DFT results

With DFT (PBEsol), we obtain for a (112̄0)-oriented rhombohedral ordered Hf₀.₅Zr₀.₅Se₂ surface (space group R3̄m) (slab thickness = 5.0 Å) a γ_surf of 0.02 J/m². With DFT (PBEsol), we obtain for the (010) surface of In3Ga2P3As2 (space group Imm2) (4.1 Å film) a γ_surf of 0.55 J/m². Calculations on the (10-10) surface of NiAl (space group R-3m) (4.7 Å film) with EAM (force field) yield a γ_surf of 1.79 J/m². With MACE-MPA-0 (machine-learned potential), we obtain for a (101̄0)-oriented trigonal MnPtTe₂ surface (space group P3̄m1) (slab thickness = 7.4 Å) a γ_surf of 0.23 J/m². With MACE-MPA-0 (machine-learned potential), we obtain for the (001) surface of Co2Ni2Cu (space group Immm) (18.6 Å film) a γ_surf of 2.75 J/m². Calculations on a (100)-oriented orthorhombic ordered Ta₀.₂₅Nb₀.₇₅N surface (space group Imm2) (slab thickness = 4.4 Å) with DFT (PBE) (remark: doubtful: it includes the strain energy of another functional's geometry) yield a γ_surf of 2.54 J/m². Measurements on Pd (fcc, Fm-3m) find a mean surface energy of 2.1 J/m². With MACE-MPA-0 (machine-learned potential), we obtain for a (001)-oriented Pd surface (slab thickness = 7.7 Å) a γ_surf of 1.60 J/m². Calculations on the (10-11) surface of α-Ga2O3 (space group R-3c) (6.2 Å film) with DFT (PBEsol) yield a γ_surf of 0.82 J/m². When SiO2 (amorphous) is measured, the mean surface energy is 0.259 J/m² (296 K, surface enthalpy, dried precipitated silica gel, heat of solution calorimetry). With SCAN, we obtain for the (110) facet of orthorhombic tridymite (SiO₂) (space group C222₁) (slab thickness = 13.2 Å) (remark: doubtful: it includes the strain energy of another functional's geometry) a γ_surf of 1.97 J/m². With PBE+D3, we obtain for the (11-20) surface of MgCdS2 (space group P3m1) (8.1 Å film) (remark: doubtful: it includes the strain energy of another functional's geometry) a γ_surf of 0.60 J/m². Calculations on a (001)-oriented face-centered cubic Ru surface (slab thickness = 20.7 Å) with DFT (PBEsol) yield a γ_surf of 3.49 J/m². Calculations on a (110)-oriented zinc blende InBi surface (slab thickness = 9.5 Å) with DFT (PBEsol) yield a γ_surf of 0.32 J/m².